Simulation summary

With HSE06 (partly with r2SCAN force constants) + T-matrix and Boltzmann transport, we obtain for substitutional As on the N site (As_{N}) in wurtzite gallium nitride [P63mc] (neutral, 1e20 defects/cm³) (remark: the same calculation in r2SCAN missed its lab check) a mean phonon scattering rate at 1 THz due solely to defect-induced IFC changes of 0.032 ns⁻¹, a mean phonon scattering rate at 1.5 THz due solely to defect-induced IFC changes of 0.18 ns⁻¹, a mean phonon scattering rate at 2 THz due solely to defect-induced IFC changes of 0.67 ns⁻¹, a mean phonon scattering rate at 3 THz due solely to defect-induced IFC changes of 6.4 ns⁻¹, a mean phonon scattering rate at 4 THz due solely to defect-induced IFC changes of 67 ns⁻¹ and a mean phonon scattering rate at 6 THz due solely to defect-induced IFC changes of 50 ns⁻¹.
With r2SCAN+rVV10, we obtain for monoclinic Hf0.5Zr0.5O2, space group P21/c, with Ce substituted on 12.5% of the cation sublattice (clamped to the polar phase's (001) plane at 0% biaxial strain, in its own lowest orientation, one quasi-random Hf14Zr14Ce4O64 cell) an average dynamical charge of Ce, Born (transverse) of 5.54 e, an average dynamical charge of Hf, Born (transverse) of 5.24 e, an average dynamical charge of Zr, Born (transverse) of 5.32 e and an average dynamical charge of O, Born (transverse) of -2.66 e.
With HSE06 + one-dimensional multiphonon theory, we obtain for substitutional Sb on the N site (Sb_{N}) in beta-silicon nitride (on the N site with 3 Si neighbours at a mean 1.74 Å, net spin 0 μB at charge +2 and 1 μB at charge +1, in a metastable form at charge +2) (remark: it has rearranged away from the named sites; one charge is never the lowest (negative U); depends on where the coupling is taken; such values missed their lab check badly, and real capture can be far faster) a direct nonradiative multiphonon hole capture cross section at T = 300 K, initial charge state +1 of 7.1e-20 cm², a direct nonradiative multiphonon hole capture cross section at T = 150 K, initial charge state +1 of 3.2e-21 cm², a direct nonradiative multiphonon hole capture cross section at T = 450 K, initial charge state +1 of 3.6e-19 cm², a hole trapping coefficient at 300 K via direct multiphonon emission, trap charge state +1 prior to capture of 8.2e-13 cm³/s and an E_a(σ_p) near 300 K, q = +1 before capture of 0.11 eV.
Calculations on the reaction Ir(C2H4)2(Cp)* → Ir(cyclo[CCHCHCHCH])(C2H4)2* + H* on Si-terminated IrSi(011) (axes b < a < c) with harmonic transition-state theory on rev-vdW-DF2 (remark: this method missed its lab check on barriers) yield a log10 of the reverse rate constant in s⁻¹ at 300 °C, per site at unit coverages of -4.6 and a log10 of the reaction probability per incident gas molecule at 300 °C of -0.5.
Calculations on the elementary step SiF4* + * → SiF3* + F* on Mo(111) with r2SCAN+rVV10//rev-vdW-DF2 (remark: not checked against measurements) yield a reaction energy with each species adsorbed separately of -1.73 eV.
With ωB97X-D3(BJ), we obtain for the gas-phase protolysis IrCp(CO)2 + HCOOH → Ir(HCOO)(CO)2 + CpH an activation entropy at 298 K and 1 bar relative to the separated reactants on the singlet surface of -173.7 J/(mol K) and a ΔZPVE from the separated reactants to the singlet TS of -11.5 kJ mol⁻¹.
Calculations on a free-standing (001) slab of polar orthorhombic (Pca21) ZrO2 with 7 cation layers (polar axis c, bare, faces named by its polarization as cut) with r2SCAN+rVV10 (remark: not checked against measurements; the film left that phase as it relaxed, and what it became depends on the search) yield an interplanar spacing of cation planes 1 and 2, indexed from the surface the polarization points toward of 2.728 angstrom, an interplanar spacing of cation planes 2 and 3, indexed from the surface the polarization points toward of 2.648 angstrom, an interplanar spacing of cation planes 3 and 4, indexed from the surface the polarization points toward of 2.658 angstrom, an interplanar spacing of cation planes 4 and 5, indexed from the surface the polarization points toward of 2.651 angstrom, an interplanar spacing of cation planes 5 and 6, indexed from the surface the polarization points toward of 2.655 angstrom and an interplanar spacing of cation planes 6 and 7, indexed from the surface the polarization points toward of 2.662 angstrom.
With r2SCAN+rVV10, we obtain for a substrate-free HfO2 film 3 cation layers thick, cut parallel to the (110) plane of the monoclinic P21/c crystal (bare) (remark: not checked against measurements; it may have no barrier to the lower form; only metastable) an average Bader charge on the cations of cation plane 1, counting from the surface of higher vacuum energy of 2.58 e, an average Bader charge on the cations of cation plane 2, counting from the surface of higher vacuum energy of 2.63 e and an average Bader charge on the cations of cation plane 3, counting from the surface of higher vacuum energy of 2.57 e.
With rev-vdW-DF2//r2SCAN+rVV10, we obtain for the etch step (*Si)3CH + HCl(g) → (*Si)2CH2 + *SiCl (HCl breaking the C-Si back bond) on 4H-SiC(000-1) slab whose top-layer C atoms are each capped with a single H (0.98 nm² cell) (remark: not checked against measurements; on the hexagonally stacked one of this polytype's two terraces) an initial-state adsorption energy E_ad (negative for binding) of -0.15 eV.
Calculations on CH3 adsorbed on the Si-terminated NbSi2(10-12) surface with rev-vdW-DF2 yield a ΔZPE_ads of 0.15 eV, a total net Bader charge summed over the adsorbate atoms of -0.66 e, a work function change upon adsorption at one adsorbate per 1.53 nm² of -0.30 eV and an ω_max of the adsorbate (harmonic) of 3034 cm^-1.
With ωB97M-V/SMD//B3LYP-D4, we obtain for the intermediate in the aqueous cleavage of the Ga-N bond of [Ga(OH)3-NH2]⁻ (a cluster model of GaN in an alkali) by HCl (3 further explicit waters, etchant at 1 mol/L, its parts already together, a path on which the metal first binds the new group; at this point: with the bond whole and a new group other than water on the metal) a WBI of the Ga–N bond to the leaving group of 0.38, an intrinsic atomic orbital partial charge on the central gallium atom of 1.18 e, a partial charge on the leaving nitrogen from intrinsic atomic orbital analysis of -0.77 e and a bond order (Wiberg) of the new Ga–Cl linkage of 0.52.
Calculations on an O atom (in C5H7O2; bonded to C, and to Si of the surface; O-C 1.27 Å, O-surface Si 1.92 Å) of reacted acetylacetone (enol) (split into C5H7O2 (on Si) and H (on O)) on surface of dried amorphous SiO2, with exposed Si atoms under strain and 1.4 free OH per square nanometre (coverage 0.69 per nm²) with HSE06 ΔSCF on r2SCAN+rVV10 geometries (remark: not checked against measurements; one small patch, and a learned potential made the glass; the surface is metastable, as it has a lower form; other products may be lower) yield an O 1s binding energy minus that of O bonded to C in gaseous acetylacetone of 1.27 eV.
Calculations on Hf(HN(CH3)2)(N(CH3)2)N adsorbed on Hf/N-terminated HfN(100) with RPBE//rev-vdW-DF2 (remark: the same calculation in rev-vdW-DF2 missed its lab check; the program warned about an electronic state) yield a formation energy referenced to solid Hf and gas-phase CH4, NH3 and H2 of 3.22 eV.
Calculations on substitutional Se on the N site (Se_{N}) in h-boron nitride with HSE yield a nearest-neighbor Se-B distance (charge state +1) of 1.90 angstrom, a Se off-site displacement, q = +1 of 0.97 angstrom, a nearest-neighbor Se-B distance (charge state 0) of 1.94 angstrom, a Se off-site displacement, q = 0 of 1.14 angstrom, a nearest-neighbor Se-B distance (charge state -1) of 2.00 angstrom and a Se off-site displacement, q = -1 of 1.28 angstrom.
Calculations on a vacant Ta site (Va_{Ta}) in tantalum trialuminide (Al3Ta) [I4/mmm] (D022 structure) with r2SCAN + dilute-defect thermodynamics with r2SCAN vibrations (remark: this method missed its lab check on diffusion in compounds) yield a log10 of the equilibrium defect concentration per lattice site at 400 °C in the stoichiometric crystal of -10.0, a base-10 logarithm of the equilibrium number of defects per lattice site at 400 °C in off-stoichiometric material with 0.2 at.% excess aluminum of -2.6 and a base-10 logarithm of the equilibrium number of defects per lattice site at 400 °C in off-stoichiometric material with 0.2 at.% excess tantalum of -15.6.
With r²SCAN, we obtain for Mn at the Cu(111)/3C-SiC(111) coincidence interface with Si-terminated SiC (one solute atom per 0.72 nm², matched at 13:9 surface cells, rotated by 13.9°, SiC strained by -1.4% and -1.4%) (remark: not checked against measurements; an idealized interface, with no sites tried inside the SiC) a minimum segregation energy over all sites, relative to a substitutional site in bulk Cu (negative if bound) of -0.31 eV.
With r2SCAN molecular dynamics, we obtain for one impact of a neutral 56 eV Ar atom on graphite(0001) (incident along the normal, aimed at a point 0.1 Å from the middle of the widest gap between the top atoms, on a line that passes 1.32 Å from C at the top and 1.36 Å from C at the top, slab at 0 K, depths below the host's highest atom, negative above it) (remark: one trajectory, not a mean) a projectile depth position (t = 0.8 fs) of -3.17 angstrom, a projectile depth position (t = 4.7 fs) of -2.52 angstrom, a projectile depth position (t = 8.7 fs) of -1.87 angstrom, a projectile depth position (t = 13 fs) of -1.23 angstrom, a projectile depth position (t = 15 fs) of -0.98 angstrom and a projectile depth position (t = 20 fs) of -0.49 angstrom.
Calculations on dichlorobis(cyclopentadienyl)hafnium adsorbed on a-TiO2 slab with 4.1 surface OH per nm² (1.46 nm² cell, gas at 10 Pa) with transition-state theory on HSE06-D3(BJ)//r2SCAN+rVV10 (remark: not checked against measurements; one patch of a glass that a learned potential made) yield a log10 of the equilibrium site occupancy (fraction of sites) by the intact molecule at 250 °C, neglecting reactions of -0.4.
With ωB97M-V//ωB97X-D3(BJ), we obtain for the Mo⁻ + NH2 dissociation channel of gaseous Mo(NH2)⁻ (remark: not checked against measurements) a D(0 K) of 2.75 eV.
With ωB97M-V/SMD//B3LYP-D4 with no outer waters, we obtain for the [Sn(CH3N5)(OH)(H2O)2]⁺ cation in water (distorted seesaw, singlet, ligand bound by 1 ring N, protonated at ring N; ligand, in any protonation state: 5-aminotetrazolate) an IAO charge on Sn of 1.11 e, an intrinsic atomic orbital charge on the 5-aminotetrazolate ligand of 0.21 e, an IAO fragment charge of the hydroxido ligand of -0.56 e, a mean IAO charge of the aqua ligands of 0.12 e and a maximum hydrogen IAO charge of 0.429 e.
With LAK + Boltzmann transport with a constant mean free path, we obtain for B4 Rh5 [P63/mmc] (r2SCAN structure) (remark: not checked against measurements) a transverse ordinary magnetoresistance Δρ/ρ_0 (three-axis mean, B × mean free path = 100 T·nm) of 2.4 %, a transverse ordinary magnetoresistance Δρ/ρ_0 (three-axis mean, B × mean free path = 1000 T·nm) of 56 %, an ordinary (orbital) longitudinal magnetoresistance averaged over three axes at a field–mean-free-path product of 100 T nm of 1.2 % and an ordinary (orbital) longitudinal magnetoresistance averaged over three axes at a field–mean-free-path product of 1000 T nm of 18 %.
Calculations on gaseous IrH(CO)⁻ (anion of: carbonylhydridoiridium) with ωB97M-V//ωB97X-D3(BJ) yield a ground-state 2S + 1 value of 2.
Calculations on Ge-substituted rutile TiO2 (1 Ge_Ti per 8-f.u. cell) ((101) film clamped to the lattice of RuO2, space group P-1) with r2SCAN+rVV10 (remark: not checked against measurements) yield an elastic strain energy relative to the stress-free state of 8.1 meV per formula unit, an average in-plane stress σ_avg (> 0 for tension) of -3.4 GPa, an in-plane lattice-mismatch strain via basal parameter a (negative if compressive) of -2.15 % and an in-plane epitaxial strain applied through c (positive for tension) of 5.48 %.
With ωB97M-V//ωB97X-D3(BJ), we obtain for the HfBr3⁻ + Br dissociation channel of electron attachment to an isolated HfBr4 molecule (remark: not checked against measurements) a reaction threshold energy from thermochemistry at 0 K of 3.05 eV.
Calculations on *RuO4 → *RuO3 + *O on Ru(10-15) predosed with oxygen to 8.9 atoms nm⁻² (1.35 nm² cell) with RPBE//rev-vdW-DF2 (remark: the layer rearranges into a higher form than its reference, and a lower one may exist; the barrier may be too high, as the path starts above the reactants' lowest state; the search may have missed a lower arrangement of the layer; the saddle is mainly another motion than the bond's breaking) yield an activation barrier relative to the adsorbed reactant of 0.48 eV.
With rev-vdW-DF2 on r2SCAN+rVV10 geometries, we obtain for single Ru atom on S-deficient freestanding monolayer 1T-PtS2, one S atom removed from the top surface (remark: the same calculation in r2SCAN+rVV10 missed its lab check) an adsorption energy at the most stable site, relative to the isolated atom (positive = bound) of 4.81 eV, a transition-state energy for penetration relative to the free atom of -3.20 eV, an energy change from an adatom on the pristine sheet to the most stable site of -1.15 eV and a transition-state energy for passing through the sheet, relative to an adatom on the pristine sheet of 0.45 eV.
Calculations on gaseous Mo(NCMe)2⁻ (quartet, anion of: bis(acetonitrile)molybdenum) with ωB97X-D3(BJ) yield a ZPE of 2.437 eV.
Calculations on ClF3 on a Ge(100)-(2×1) slab whose dimer atoms each carry one Cl (coverage 0.78 per nm², intact) with r2SCAN+rVV10 (remark: at best metastable, as a reacted form is lower in r2SCAN+rVV10) yield an E_def(surface) of 0.14 eV, an adsorbate deformation energy of 0.17 eV, an interaction energy of adsorbate and substrate frozen in their adsorbed geometries of -0.82 eV, an E_c^nl contribution to E_ads of -0.25 eV, a change in zero-point vibrational energy on adsorption of 0.01 eV and an ω_max of the adsorbate (harmonic) of 667 cm^-1.
Calculations on the etch step *NbF3 + *F → NbF4(g) (the Nb is an adatom, and takes F from the terrace) on F-covered Nb(110) (0.8 F atoms per nm² on the terrace) (1.23 nm² cell) with rev-vdW-DF2//r2SCAN+rVV10 (remark: not checked against measurements; a higher saddle may lie on the way) yield a barrier height of 0.55 eV and an E_a,rev (from the adsorbed products) of 0.04 eV.
Calculations on the gas-phase ion-pair formation e⁻ + Ru(C2Me2)(CO)3 → Ru(CO)3⁻ + MeC≡CMe⁺ + e⁻ (C2Me2: 2-butyne) with r2SCAN-D4//ωB97X-D3(BJ) (remark: not checked against measurements) yield a reaction threshold energy from thermochemistry at 0 K of 9.04 eV.
With PBE0-D3(BJ)//ωB97X-D3(BJ), we obtain for the gas-phase dissociative electron attachment e⁻ + Nb(NEt2) → Nb + NEt2⁻ (remark: not checked against measurements) a reaction threshold energy from thermochemistry at 0 K of 2.75 eV.
With scalar-relativistic LDA, we obtain for a single gas-phase pair of neutral Ge and Sb atoms (lowest electronic state found, head-on collision, by centre-of-mass energy) (remark: not checked against measurements) a turning-point distance for a collision energy of 1 eV of 1.804 angstrom, a turning-point distance for a collision energy of 3 eV of 1.736 angstrom, a turning-point distance for a collision energy of 10 eV of 1.589 angstrom, a turning-point distance for a collision energy of 30 eV of 1.382 angstrom, a turning-point distance for a collision energy of 100 eV of 1.120 angstrom and a turning-point distance for a collision energy of 300 eV of 0.892 angstrom.